We ran rev-vdW-DF2//r²SCAN+rVV10 on dicarbonyl(methylcyclopentadienyl)(nitrosyl)molybdenum adsorbed on a full inhibitor layer of (dimethylamino)trimethylsilane (bound by SiMe3(NMe2) + H* → SiC3H9* + C2H7N; 2.8 per nm²) on amorphous SiO2 with 4.1×10¹⁴ OH/cm² (1.45 nm² supercell) (remark: not checked against measurements; one patch of a glass that a learned potential made; the slab has a lower form) and found that its molecular adsorption energy (negative if bound) is -0.50 eV.
We ran rev-vdW-DF2//r²SCAN+rVV10 on MoF6 adsorbed on a full inhibitor layer of (dimethylamino)trimethylsilane (bound by SiMe3(NMe2) → SiC5H14N* + ½ H2; 2.0 per nm²) on pristine W(110) (1.48 nm² supercell) (remark: not checked against measurements) and found that its molecular adsorption energy (negative if bound) is -1.82 eV.
When MoO2Cl2 adsorbed on a full inhibitor layer of aniline (bound by aniline → C6H6N* + ½ H2; 4.0 per nm²), less one molecule per cell, on Ru(0001)-(2×2)-O (0.25 ML, hcp sites) (1.76 nm² supercell) is calculated with optB88-vdW//r²SCAN+rVV10 (remark: not checked against measurements), the molecular adsorption energy (negative if bound) is -1.74 eV.
When dicarbonyl(cyclopentadienyl)cobalt adsorbed on a full inhibitor layer of acetic acid (bound by AcOH → C2H3O2* + ½ H2; 6.7 per nm²) on bare Cu(111) (1.48 nm² cell) is calculated with rev-vdW-DF2//r²SCAN+rVV10 (remark: not checked against measurements), the molecular adsorption energy (negative if bound) is -0.37 eV.
We ran optB88-vdW//r²SCAN+rVV10 on dimethylbis(methylcyclopentadienyl)hafnium adsorbed on TiN(111) + 1 ML O (next-layer N sites) + 1/3 ML H (on O) (1.62 nm² supercell) (remark: not checked against measurements) and found that its molecular adsorption energy (negative if bound) is -1.16 eV.
We ran r²SCAN+rVV10 on bis(ethylcyclopentadienyl)ruthenium adsorbed on hydroxylated w-ZnO(0001) with 5.6 bridging OH nm⁻² (1.08 nm² supercell) (remark: not checked against measurements; the polar slab has an unscreened field) and found that its molecular adsorption energy (negative if bound) is -1.16 eV.
We ran HSE06-D3(BJ)//r²SCAN+rVV10 on tetrakis(dimethylamido)hafnium adsorbed on a full inhibitor layer of p-toluidine (bound by toluidine + OH* → C7H8N* + H2O; 4.2 per nm²) on amorphous HfO2 with 6.7×10¹⁴ OH/cm² (1.19 nm² supercell) (remark: not checked against measurements; one patch of a glass that a learned potential made) and found that its molecular adsorption energy (negative if bound) is -0.71 eV.
We ran optB88-vdW//r²SCAN+rVV10 on MoOCl4 adsorbed on clean c-TaN(100), distorted (1.54 nm² supercell) (remark: not checked against measurements; a bond of the adsorbed molecule is much longer than in the gas; a structure isn't fully relaxed; its electronic state is in doubt; the ideal slab's distortion is peculiar to this cell) and found that its molecular adsorption energy (negative if bound) is -6.91 eV.
When tetrakis(dimethylamido)zirconium adsorbed on a full inhibitor layer of acetylacetone (enol) (bound by Hacac + OH* → C5H7O2* + H2O; 3.0 per nm²) on hydroxylated (-111) surface of monoclinic ZrO2, with 4.5 bridging OH groups per nm² (1.33 nm² supercell) is calculated with HSE06-D3(BJ)//r²SCAN+rVV10 (remark: not checked against measurements), the molecular adsorption energy (negative if bound) is -0.70 eV.
When MoO2Cl2 adsorbed on a full inhibitor layer of aniline (bound by aniline → C6H6N* + H*; 4.5 per nm²), less one molecule per cell, on bare C54 TiSi2(001) surface (1.57 nm² supercell) is calculated with r²SCAN+rVV10 (remark: not checked against measurements; a ligand has nearly transferred in the adsorbed state; includes a rearrangement of the surface; the slab has a lower form), the molecular adsorption energy (negative if bound) is -2.60 eV.
When bis(ethylcyclopentadienyl)ruthenium adsorbed on a full inhibitor layer of aniline (bound by aniline → aniline*; 0.9 per nm²) on a-Al2O3 surface covered with fluorine at 7.2 atoms/nm² (1.11 nm² supercell) is calculated with rev-vdW-DF2//r²SCAN+rVV10 (remark: not checked against measurements; one patch of a glass that a learned potential made; the slab has a lower form), the molecular adsorption energy (negative if bound) is -0.78 eV.
We ran optB88-vdW//r²SCAN+rVV10 on H2 adsorbed on Cu2O(100) with 5.6 bridging OH per nm² (a model of copper's native oxide), carrying the product of Mo(cht)(CO)3 → Mo(cht)(CO)2* + CO (1.43 nm² supercell) (remark: not checked against measurements; the reference surface relaxed to a lower form) and found that its molecular adsorption energy (negative if bound) is -0.12 eV.
We ran RPBE//r²SCAN+rVV10 on bis(cyclopentadienyl)ruthenium adsorbed on bare Co(0001) (0.84 nm² cell) (remark: not checked against measurements; crowded by its periodic images; the adsorbed molecule has a nearly broken bond) and found that its molecular adsorption energy (negative if bound) is 1.04 eV.
When bis(ethylcyclopentadienyl)ruthenium adsorbed on model ruthenium native oxide, disordered RuO2 on Ru(0001), OH density 3.8 per nm² (1.57 nm² supercell) is calculated with RPBE//r²SCAN+rVV10 (remark: not checked against measurements; its electronic state is in doubt; one patch of a glass that a learned potential made), the molecular adsorption energy (negative if bound) is 0.52 eV.
When tris(tert-butoxy)(hydroxy)silane adsorbed on a full inhibitor layer of aniline (bound by aniline → C6H6N* + ½ H2; 2.6 per nm²) on pristine Mo(110) (1.54 nm² supercell) is calculated with optB88-vdW//r²SCAN+rVV10 (remark: not checked against measurements), the molecular adsorption energy (negative if bound) is -1.17 eV.
When H2 adsorbed on β-Si3N4(0001) with 6.0 OH and 6.0 NH per nm², carrying the product of O-H* + Ru(acac)2(CO)2 → O-Ru(acac)(CO)2* + Hacac (1.50 nm² supercell) is calculated with optB88-vdW//r²SCAN+rVV10 (remark: not checked against measurements; the precursor's own reaction is doubtful; the slab has a lower form), the molecular adsorption energy (negative if bound) is -0.33 eV.
When tricarbonyl(trimethylenemethane)ruthenium adsorbed on a full inhibitor layer of butylphosphonic acid (bound by BuPO3H2 + OH* → PC4H10O3* + H2O; 3.4 per nm²), less one molecule per cell, on amorphous MoO3 with 4.1 OH/nm² (model of the native oxide on Mo) (1.46 nm² supercell) is calculated with HSE06-D3(BJ)//r²SCAN+rVV10 (remark: not checked against measurements; a structure isn't fully relaxed; one patch of a glass that a learned potential made; the reference layer relaxed to a lower form), the molecular adsorption energy (negative if bound) is -0.60 eV.
We ran r²SCAN+rVV10 on H2 adsorbed on amorphous InGaZnO4 (6.9 OH per nm²) that has undergone O-H* + MoOCl4 → O-MoOCl3* + HCl (1.16 nm² supercell) (remark: not checked against measurements; one patch of a glass that a learned potential made; the precursor's own reaction is doubtful; the reference surface relaxed to a lower form; the slab has a lower form) and found that its molecular adsorption energy (negative if bound) is -0.12 eV.
We ran rev-vdW-DF2//r²SCAN+rVV10 on (tert-butyl)phosphine adsorbed on Si0.5Ge0.5(100)(2×1) at 1 ML H coverage (one H on each dimer atom) (1.22 nm² supercell) (remark: not checked against measurements; one random arrangement of the alloy) and found that its molecular adsorption energy (negative if bound) is -0.35 eV.
When MoO2Cl2 adsorbed on a full inhibitor layer of butanethiol (bound by BuSH → C4H9S* + ½ H2; 7.0 per nm²), less one molecule per cell, on bare Rh(111) (0.99 nm² cell) is calculated with rev-vdW-DF2//r²SCAN+rVV10 (remark: not checked against measurements; its electronic state is in doubt; r2SCAN+rVV10's magnetism here may be an artefact; the reference layer relaxed to a lower form), the molecular adsorption energy (negative if bound) is -0.62 eV.
When H2 adsorbed on Si(100)-(2×1), with one H on each dimer atom, carrying the product of Si-H* + MoO2Cl2 → Si-MoO2Cl* + HCl (with one of its O inserted into a bond of the surface) (1.18 nm² supercell) is calculated with rev-vdW-DF2//r²SCAN+rVV10 (remark: not checked against measurements; a structure isn't fully relaxed; the precursor's own reaction is doubtful), the molecular adsorption energy (negative if bound) is -0.17 eV.
We ran r²SCAN+rVV10 on MoCl5 adsorbed on a full inhibitor layer of butylphosphonic acid (bound by BuPO3H2 → PC4H10O3* + H*; 2.8 per nm²) on model of the native oxide film on cobalt, wurtzite CoO(0001) with bridging OH at a surface density of 5.7 nm⁻² (1.40 nm² supercell) (remark: not checked against measurements) and found that its molecular adsorption energy (negative if bound) is -1.95 eV.